compound	system	method	remark	aluminum 2p3/2 core-electron binding energy shift (ΔCEBE) from the same level in the substrate [eV]	Al 2p3/2 initial-state shift vs. the substrate line [eV]	core-hole screening contribution to the Al 2p3/2 BE shift relative to the substrate signal [eV]
pristine α-Al2O3(0001)	Al atom (in CH3Al; bonded to C, and to 3 O of the surface) of reacted AlHMe2 (split into CH3Al (on O), H (on Al) and CH3 (on Al)), surface coverage 0.73 nm⁻²	r2SCAN ΔSCF on r2SCAN+rVV10 geometries	its lab check passed, but had no case like this; other products may be lower	0.18	-0.08	0.26